First-principles data

Q: What does HSE06-D3(BJ) give for the band of the rock of CH3 bonded to Si (the highest in wavenumber of 3 such; 3 modes per cell) at the reacting site before the step O-SiMe3* + SiCl4 → O-SiCl3* + SiMe3Cl (earlier: SiMe3(NMe2) binds at O-H and loses NMe2 as HNMe2) on Q³ α-cristobalite SiO2(101) surface (4.9 SiOH nm⁻²) (1.6 nm² supercell) (remark: such values missed their lab check in r2SCAN+rVV10)?
A: The harmonic freq. (intensity-weighted avg.) is 862 cm^-1.